Formula, Theory, V-C internuclear distance to the outgoing ligand in the undissociated reactant [Å], Total WMBO to the leaving ligand, Relaxed force constant of the bond that breaks [N/m], QTAIM charge of the leaving ligand in the reactant [e], Electronic bond dissociation energy without fragment relaxation [kJ mol⁻¹]
the gas-phase reaction VEtCl3 → VCl3 + Et, PBE0-D3(BJ), 1.976, 0.94, 201, -0.20, 207
the gas-phase reaction V(tBu)Cl3 → VCl3 + tBu, PBE0-D3(BJ), 1.986, 0.81, 198, -0.08, 209